Simulation summary

r2SCAN predicts that cubic Dy4RhCd [F-43m, #216] has an elastic constant C11 of 103 GPa, an elastic constant C12 of 43.6 GPa and an elastic constant C44 of 28.9 GPa.
r2SCAN+rVV10 predicts that orthorhombic Sr2SnS4 [Ama2, #40] has an elastic constant C44 of 18.9 GPa, an elastic constant C55 of 15.9 GPa and an elastic constant C66 of 21.8 GPa.
r2SCAN gives monoclinic La5Ti2O12 [C2/m, #12] an elastic constant C46 of 6.2 GPa.
r2SCAN gives orthorhombic BaCu3Zn2 [Cmcm, #63] an elastic constant C11 of 106 GPa, an elastic constant C12 of 45.1 GPa, an elastic constant C13 of 41.6 GPa, an elastic constant C22 of 99.5 GPa, an elastic constant C23 of 61.5 GPa and an elastic constant C33 of 98.6 GPa.